Simulation summary

the intermediate in the aqueous cleavage of the Ge-Cl bond of Ge(OH)3-Cl by HCl (3 further explicit waters, etchant at 1 mol/L, its parts already together, associative path; at this point: adduct) was studied in ωB97M-V/SMD//B3LYP-D4, where its WBI of the Ge–Cl bond to the leaving group equals 0.55, its charge of the central Ge in Knizia's intrinsic atomic orbital scheme equals 1.47 e and its IAO charge on the leaving Cl equals -0.54 e.